Calculated properties

| compound | space group | case | theory | volume [Å³ per atom] |
|---|---|---|---|---|
| HfZrNi2Sn2 | R3m, no. 160 | uniaxial strain ε = +1% along [0001] | PET-MAD-S 1.6+D3(BJ) (machine-learned potential) | 18.6 |